DFT results

1. MoFe2 Laves phase in P63/mmc, (10-13) surface: r²SCAN surface energy 2.69 J/m²
2. KNbSe2 in P63/mmc: r²SCAN+rVV10 max. principal κ_L (300 K, BTE, r2SCAN) 9.55 W/m·K